Calculated properties

* tetragonal K2HgO2(100) surface [I4/mmm, #139], 3.9 Å thick: DFT (PBEsol) electron affinity (EA) 0.89 eV